Compound & Symmetry & Theory & Remark & E$_f$ [eV atom⁻¹] \\
\hline
La$_6$As$_2$PSb$_3$ & C2/m & DFT (LDA) & doubtful: it includes the strain energy of another functional's geometry & -1.38 \\